Rh2InSn3 (Fmm2) / PBEsol+DMFT / highest long-lived on-site d-electron moment in the paramagnetic (PM) phase: 0.044 μB / maximum instantaneous local moment of a d shell: 1.151 μB / quasiparticle mass enhancement: 1.051
ZrTaMo2 (Fm-3m) / PBEsol+DMFT / highest long-lived on-site d-electron moment in the paramagnetic (PM) phase: 0.161 μB / maximum instantaneous local moment of a d shell: 1.765 μB / quasiparticle mass enhancement: 1.095
Sc$_2$NiIn (#123) / PBEsol+DMFT / highest long-lived on-site d-electron moment in the paramagnetic (PM) phase: 0.071 μB / maximum instantaneous local moment of a d shell: 1.008 μB / quasiparticle mass enhancement: 1.097
CoPtCu$_{10}$ (#12), under 1.5 GPa / PBEsol+DMFT / highest long-lived on-site d-electron moment in the paramagnetic (PM) phase: 1.455 μB / maximum instantaneous local moment of a d shell: 1.756 μB / quasiparticle mass enhancement: 3.841